Within RPBE+D3, neutral interstitial C in Tl₂Au (No. 140) (24-atom supercell) is found to have an electronic density of states near the Fermi level (within about 0.4 eV) of 0.405 states/eV per atom.